{"formula": "reaction of Al(C2H5)* with H* forming Al* and C2H6* on Al/Co-terminated CoAl(110)", "xc": "harmonic transition-state theory on optB88-vdW//rev-vdW-DF2", "remark": "the same calculation in rev-vdW-DF2 missed its lab check on barriers", "log10 of the forward reaction rate per site in s⁻¹ at unit coverages and 200 °C": -7.6, "log10 of the forward reaction rate per site in s⁻¹ at unit coverages and 300 °C": -4.0, "log10 of the forward reaction rate per site in s⁻¹ at unit coverages and 400 °C": -1.5, "log10 of the backward rate constant in site⁻¹ s⁻¹ at 300 °C and unit coverages": 3.0}
{"formula": "Cl_S point defect in suspended monolayer 2H-WS2", "xc": "dielectric-dependent range-separated hybrid r²SCAN", "ground-state charge for electron chemical potential at midgap [e]": 1, "upper limit of the stable charge-state range [e]": 1, "q_min (stable charge states) [e]": -1}
{"formula": "ZrSi2", "sg": "Cmcm", "xc": "DFT-PBEsol", "remark": "not checked against measurements", "energy of formation of a Schottky defect per formula unit in the dilute limit [eV]": 3.78, "exchange antisite (AB + BA) formation energy, defects far apart [eV]": 5.78, "Zr Frenkel defect formation energy per pair, non-interacting limit [eV]": 7.52, "Si Frenkel defect formation energy per pair, non-interacting limit [eV]": 4.19}
{"formula": "zinc-blende BP", "sg": "F-43m", "case": "interstitial Cu, charge +1", "xc": "HSE06 (partly with r²SCAN force constants) + T-matrix", "remark": "not checked against measurements", "phonon-scattering resonance frequency f_res [THz]": 4.0}
{"formula": "loss of one H atom from adsorbed NH2NH to the Hf/N-terminated HfN(100) surface, leaving NHNH* and H*", "xc": "rev-vdW-DF2", "remark": "this method missed its lab check; the program warned about an electronic state", "activation energy from the adsorbed reactant [eV]": 1.02}
{"formula": "Al(C2H5)2Br(ads) → Al(C2H5)2(ads) + Br(ads) on Al-terminated γ-TiAl(110)", "xc": "rev-vdW-DF2", "remark": "a reactant or product has no intact minimum; further bonds break past the saddle", "transition-state Al–Br bond length for the bond being broken [angstrom]": 3.27, "TS imaginary mode frequency with a frozen slab (absolute value) [cm⁻¹]": 13, "transition-state net Bader charge of the adsorbate [e]": -1.33, "zero-point vibrational energy correction to the forward reaction barrier [eV]": -0.01}
{"formula": "the reaction HI* + Cl* → HCl* + I* on Mo(110) precovered with 8.9 Cl per nm²", "case": "1.12 nm² cell", "xc": "optB88-vdW//rev-vdW-DF2", "remark": "the same calculation in rev-vdW-DF2 missed its lab check on clean surfaces' barriers", "ΔE‡ from the separately adsorbed reactants [eV]": 0.75}
{"formula": "LiAl", "sg": "Fd-3m", "case": "Li-Al divacancy", "xc": "RPBE", "remark": "the same calculation in r2SCAN missed its lab check on diffusion in compounds; its lowest form is 2 × Li vacancy plus Li on Al's site; a lower path may exist", "migration barrier [eV]": 1.08, "migration barrier Em (reference: lowest metastable intermediate on the minimum-energy path) [eV]": 0.86, "activated-state energy for the defect jump, measured from the unreconstructed structure [eV]": 0.71}
{"formula": "two-atom system of uncharged Mn and Ta in free space", "case": "lowest-energy electronic solution found, vs. two non-interacting atoms", "xc": "scalar-relativistic CCSD(T)", "remark": "not checked against measurements", "energy relative to the separated atoms at R = 0.9 Å [eV]": 206.1}
{"formula": "gas-phase dissociative electron attachment e⁻ + Mo(O)Me → MoMe + O⁻", "xc": "PBE0-D3(BJ)//ωB97X-D3(BJ)", "remark": "not checked against measurements", "thermochemical reaction threshold ΔE(0 K) [eV]": 4.43}
{"formula": "a-In–Ga–Zn–O with cation ratio In:Ga:Zn = 1:3:2", "case": "Ga atom (bonded to 4 O; 3.33 Å from the defect) at interstitial H (charge +1; as a hydroxyl; nearest metals Ga at 2.3 Å, Zn at 2.4 Å, Zn at 2.7 Å, Zn at 2.7 Å and Ga at 3.2 Å)", "xc": "LAK on r²SCAN geometries", "remark": "such values missed their lab check; a learned potential made the glass; the sign means little, as η is near 1", "⁷¹Ga quadrupole coupling constant (C_Q) [MHz]": -16.5}
{"formula": "a free-standing (001) film of 6 cation layers cut from monoclinic (P21/c) HfO2", "case": "with 2 HF taken up on each face per 26 Å² cell", "xc": "r²SCAN+rVV10", "remark": "not checked against measurements; sensitive to the arrangement of H", "abs(E_vac(top face) − E_vac(bottom face)) [eV]": 0.58, "change in ionization potential relative to the bare film (from the bulk VBM, averaged over both surfaces) [eV]": -0.14}
{"formula": "a-SiO2 with 4.1 OH/nm²", "case": "etch step (*O)3Si(OH) + COF2(g) → (*O)3SiF + COF(OH)(g) (COF2 replacing OH), Si site, starting Si-O bonds (Å): 1.59, 1.61, 1.64, 1.65, cell 1.45 nm²", "xc": "ωB97M-V//r²SCAN+rVV10", "remark": "r2SCAN+rVV10 missed its lab check on barriers; one patch of a glass that a learned potential made; one site of one small amorphous model; the surface is metastable, as it has a lower form", "reaction barrier with respect to the adsorbed reactant [eV]": 1.53, "saddle-point energy relative to the separated reactants [eV]": 1.06, "backward barrier from the adsorbed product state [eV]": 2.14}
{"formula": "gas-phase reaction NH3 + cyclo[OSiH2OSiH2OSiH2] → NH2SiH2OSiH2OSiH2OH", "case": "second reactant: a molecular model of a siloxane ring of three Si; surface modeled: silica", "xc": "ωB97M-V//ωB97X-D3(BJ)", "remark": "not checked against measurements", "ΔrH(298 K) [kJ/mol]": 20.7, "ΔG_rxn (100 °C, 1 bar) [kJ/mol]": 63.0, "ΔG_rxn (200 °C, 1 bar) [kJ/mol]": 74.7, "ΔG_rxn (300 °C, 1 bar) [kJ/mol]": 86.3, "ΔG_rxn (400 °C, 1 bar) [kJ/mol]": 97.7}
{"formula": "adsorbed MoO(NH3) on β-phase Mo2N(001) with a mixed Mo–N termination", "xc": "rev-vdW-DF2", "remark": "this method missed its lab check", "formation energy ΔEf with respect to solid molybdenum and gaseous NH3, H2O and H2 [eV]": -1.10}
{"formula": "a-InGaZnO4 (low density, 4.75 g/cc)", "case": "O atom (bonded to 1 In and 2 Ga; 2.76 Å from the defect) at an O vacancy holding one H (charge -1; as H on metal; the missing O was bonded to 2 In and 1 Ga; nearest metals Ga at 1.6 Å, In at 2.3 Å, Ga at 3.3 Å, In at 3.6 Å and In at 3.7 Å)", "xc": "DFT-r2SCAN", "remark": "not checked against measurements; a learned potential made the glass; metals trap two of the electrons, and in HSE06 such forms are almost never as stable as charge +1; without the cell's charged background, about 0.2 eV higher per unit of positive charge; with the core hole its sign may differ", "initial-state O 1s core-level binding energy shift relative to the O average in the defect-free film [eV]": 0.20, "initial-state ΔBE(O 1s) vs. the same atom without the defect [eV]": 0.01}